First-principles data

| Formula | Symmetry | System | Theory | Remark | Result |
|---|---|---|---|---|---|
| HfAl | Cmcm, #63 | point defect V_{Al} | r²SCAN | not checked against measurements; a lower path may exist | migration volume ΔV_m along [010] 16.9 Å^3; harmonic transition state theory (hTST) attempt frequency for jumps along b 82 THz; absolute value of the imaginary vibrational frequency of the transition state for the hop along b 5.3 THz |
| Pd2Si | P-62m, #189 | point defect V_{Si} | r²SCAN | not checked against measurements; the crystal distorts easily, so it may depend on the cell | saddle-point volume minus initial-state volume for a jump along c -1.0 Å^3; modulus of the saddle-point imaginary phonon frequency for c-axis migration 0.6 THz |
| Rh2Si | Pnma | Rh vacancy | r²SCAN | not checked against measurements | migration volume ΔV_m along [010] 0.5 Å^3; harmonic transition state theory (hTST) attempt frequency for jumps along b 12 THz; absolute value of the imaginary vibrational frequency of the transition state for the hop along b 2.2 THz |